| formula | symmetry | case | theory | remark | result | experiment |
|---|---|---|---|---|---|---|
| Tl2Pt2O7 | Fd-3m | - | HSE06 with spin-orbit coupling where it matters, over all directions | - | mean electron effective mass 0.47 m_e | - |
| AgZnGaSe3 | C222, orthorhombic | - | the study of doping limits (r2SCAN+rVV10, against HSE06's band edges) | - | n-type doping limit below the conduction-band bottom 0.44 eV; p-type doping limit above the valence-band top 0.26 eV; lower doping limit 0.26 eV | - |
| (10-14) dolomite-type BaSn(BO3)2 surface | - | - | r2SCAN | - | surface energy 0.8 J/m2 | - |
| (310) CuCdAlTe3 surface | C222_1, orthorhombic | against: InP | band alignment (HSE06, as a correction to r2SCAN+rVV10) | - | barrier for electrons from InP by HSE06 at the most stable face 0.64 eV; barrier for holes from InP by HSE06 at the most stable face -0.15 eV; limiting barrier from InP by HSE06 -0.15 eV | - |
| AsSeO4F3 | P2_12_12_1, orthorhombic | - | HSE06+D3 | - | calculated band gap 4.9 eV | - |
| Ti3Cl | Cmcm, orthorhombic | spin-restricted | r2SCAN | - | formation energy -0.3 eV/atom | - |
| orthorhombic trizirconium tetranitride | - | - | r2SCAN | - | density 6.30 g/cm³; energy above competing phases -28 meV/atom; cohesive energy 6.98 eV/atom | Zr3N4 (phase not stated): density 5.9 g/cm³ |
| (103) PrRh2Si2 surface | I4/mmm, tetragonal | - | r2SCAN | - | surface energy 1.5 J/m2 | - |
| Y30Sn6Te30S | P1, triclinic | spin-restricted | r2SCAN+rVV10 | - | formation energy -1.5 eV/atom | - |
| Sr16LuSc15O40 | Cm | - | r2SCAN | - | volume 15 Å³/atom | - |
| CdZn15Ti16O48 | R3, rhombohedral | - | r2SCANh | - | net magnetic moment 0.0 μB/atom | - |
| (30-31) Y3In surface | P6_3/mmc, hexagonal | - | r2SCAN | - | surface energy 1.0 J/m2 | - |
| Co8Ni23Ru | P4/mmm, tetragonal | - | r2SCAN | the magnetic order is undecided | largest atomic moment 2.05 μB; magnetisation 1.14 T; size of the spin polarisation at Fermi level 68 %; lead of parallel spins over the best other order 51 meV per magnetic atom | - |
| MgZnSn2As4 | I-4, tetragonal | niobium incorporated on the tin sublattice | the study of a defect (r2SCAN+rVV10, against HSE06's band edges) | - | defect's formation energy in mid-gap, under the growth that favours it 2.22 eV; defect's formation energy in mid-gap on its cheapest site, under the growth that favours it 2.22 eV | - |
| Ti35Al14C21P | R3, rhombohedral | spin-restricted | r2SCAN | - | formation energy -0.8 eV/atom | - |
| zinc-blende ZnS | F-43m, cubic | - | r2SCAN+rVV10 | - | bulk modulus 81 GPa | bulk modulus 77 GPa (zincblende, low-temperature limit) |
| Zr7GeV16O56 | R-3, rhombohedral | - | r2SCAN | - | net magnetic moment 0.0 μB/atom | - |
| Hf2NbMn8Al | P3m1 | (0001) surface | r2SCAN | - | adsorption energy of H by r2SCAN -0.90 eV; adsorption energy of S by r2SCAN -2.87 eV; adsorption energy of H less that of S by r2SCAN 1.98 eV | - |
| lanthanum gallium garnet | Ia-3d, cubic | sulfur interstitial | the study of a defect (r2SCAN, against HSE06's band edges) | - | defect's formation energy in mid-gap, under the growth that favours it 4.43 eV; interstitial's formation energy in mid-gap, from its element 4.03 eV | - |
| Y2In3 | P4/mbm | (211) surface | r2SCAN | - | surface energy 0.9 J/m2 | - |
| TaNb6In | Pm-3 | - | r2SCAN | - | formation energy -0.1 eV/atom | - |
| YMgAl | P-62m | (20-21) surface | r2SCAN | - | surface energy 1.2 J/m2 | - |
| CaPt6Ga4 | P-6m2, hexagonal | - | r2SCAN | - | formation energy -0.8 eV/atom | - |
| ZrCuSiAs-type LaMnAsO | - | boron interstitial | r2SCAN | - | binding energy of one added B atom -2.14 eV; volume that one added B atom takes up 2.7 Å³; change of the cell's net moment with one B atom added 1 μB | - |